compound	space group	case	method	remark	result
γ-MoC	-	-	PET-MAD-S 1.6 (machine-learned potential)	-	lowest zone-centre optic mode frequency (negative when imaginary) 510.3 cm⁻¹
BiBr	C2/m	fixed BiI cell	rVV10	-	lowest zone-centre optic mode frequency (negative when imaginary) 15.47 cm⁻¹
AuSbO2	R-3m	-	MACE-MPA-0 (machine-learned potential)	-	lowest zone-centre optic mode frequency (negative when imaginary) -104.4 cm⁻¹
NaIrSi3	I4mm	-	SevenNet-0 (machine-learned potential)	doubtful: it relaxed to a cell whose proportions differ from the given one's by over 8%	lowest zone-centre optic mode frequency (negative when imaginary) 80.31 cm⁻¹
CO2	R32	-	PET-OMAD-S (machine-learned potential)	-	lowest zone-centre optic mode frequency (negative when imaginary) -228.0 cm⁻¹
SiWO5	I4mm	-	DFT-PBEsol	-	lowest zone-centre optic mode frequency (negative when imaginary) -196.7 cm⁻¹
Ga2B2PSb3	R3m	-	MACE-MPA-0 (machine-learned potential)	-	lowest zone-centre optic mode frequency (negative when imaginary) 44.19 cm⁻¹
MoLu2N2O2	P-6m2	-	MACE-MPA-0 (machine-learned potential)	-	lowest zone-centre optic mode frequency (negative when imaginary) -106.7 cm⁻¹
EuPdCdHg	F-43m	-	MACE-MPA-0 (machine-learned potential)	-	lowest zone-centre optic mode frequency (negative when imaginary) 46.29 cm⁻¹
Sc2Sn2SeTe4	Cm	-	PET-MAD-S 1.6 (machine-learned potential)	-	lowest zone-centre optic mode frequency (negative when imaginary) 14.17 cm⁻¹
ordered Si0.125Ge0.875	Pmm2	+2.25% [100]/[010] shear strain	GFN1-xTB (tight binding)	-	lowest zone-centre optic mode frequency (negative when imaginary) 60.47 cm⁻¹
AgMo	Cmmm	-1% (100) biaxial strain	DFT-PBE	-	lowest zone-centre optic mode frequency (negative when imaginary) 91.06 cm⁻¹
ordered Ge0.5Si0.5O2	Cmmm	+2.4% axial strain along [001] at fixed cross-section	DFT-PBEsol	-	lowest zone-centre optic mode frequency (negative when imaginary) 194.3 cm⁻¹
RhCuAl4	P4/mmm	-	PET-OMat-S (machine-learned potential)	-	lowest zone-centre optic mode frequency (negative when imaginary) 92.86 cm⁻¹
Si2GeO6	C2	-	DFT-PBEsol	-	lowest zone-centre optic mode frequency (negative when imaginary) 120.4 cm⁻¹; average high-frequency dielectric constant 2.676; isotropically averaged refractive index n(λ → ∞) 1.636
ordered Ga0.5Al0.5As	P3m1	-2.4% (0001) biaxial strain	PET-OMat-S (machine-learned potential)	-	lowest zone-centre optic mode frequency (negative when imaginary) 60.13 cm⁻¹
Hf2SrPbO6	Pmm2	-	SevenNet-l3i5+D3(BJ) (machine-learned potential)	-	lowest zone-centre optic mode frequency (negative when imaginary) 46.86 cm⁻¹
Ga3Al2P2Sb3	Imm2	-	PBE+D3	-	lowest zone-centre optic mode frequency (negative when imaginary) 58.31 cm⁻¹
ordered Sn0.5Ge0.5O2	F-43m	-	DFT-PBEsol	-	lowest zone-centre optic mode frequency (negative when imaginary) -136.4 cm⁻¹
TiNbHfO6	Imm2	-	MACE-MPA-0 (machine-learned potential)	-	lowest zone-centre optic mode frequency (negative when imaginary) -104.0 cm⁻¹
GeSi11	Pmm2	+3% axial strain along [010] at fixed cross-section	MACE-MPA-0 (machine-learned potential)	-	lowest zone-centre optic mode frequency (negative when imaginary) 92.22 cm⁻¹
BeBr2	Ibam	uniaxial [001] strain of -3.6%	PBE+D3(BJ)	-	lowest zone-centre optic mode frequency (negative when imaginary) 48.67 cm⁻¹; average high-frequency dielectric constant 3.156; isotropically averaged refractive index n(λ → ∞) 1.776
In3GaMg2O8	R-3m	-	MACE-MPA-0 (machine-learned potential)	-	lowest zone-centre optic mode frequency (negative when imaginary) 78.12 cm⁻¹
WNbTe4	-	two-dimensional crystal, biaxial strain ε_∥ = -1.5%	DFT-PBE	-	lowest zone-centre optic mode frequency (negative when imaginary) 66.12 cm⁻¹
BN	-	two-dimensional crystal	DFT-PBE	-	lowest zone-centre optic mode frequency (negative when imaginary) 804.5 cm⁻¹
wurtzite InP	P63mc	+3% uniaxial strain along [0001]	DFT-r2SCAN	-	lowest zone-centre optic mode frequency (negative when imaginary) 56.64 cm⁻¹
Ti3Ta3C4	P3m1	-	MACE-MPA-0 (machine-learned potential)	-	lowest zone-centre optic mode frequency (negative when imaginary) -69.50 cm⁻¹
Hf3Si3P8	C2	-	PET-OMat-S+D3(BJ) (machine-learned potential)	-	lowest zone-centre optic mode frequency (negative when imaginary) 36.44 cm⁻¹
wurtzite HgSe	P63mc	on the lattice of CdSe	DFT-r2SCAN	-	lowest zone-centre optic mode frequency (negative when imaginary) 15.43 cm⁻¹
Sn2PdLi	Fm-3m	-	MACE-MPA-0 (machine-learned potential)	-	lowest zone-centre optic mode frequency (negative when imaginary) 56.30 cm⁻¹
Al2NiCo	P4/mmm	-	DFT-PBE	-	lowest zone-centre optic mode frequency (negative when imaginary) 185.7 cm⁻¹
ScInO3	P63/mmc	-	MACE-MPA-0 (machine-learned potential)	-	lowest zone-centre optic mode frequency (negative when imaginary) 67.32 cm⁻¹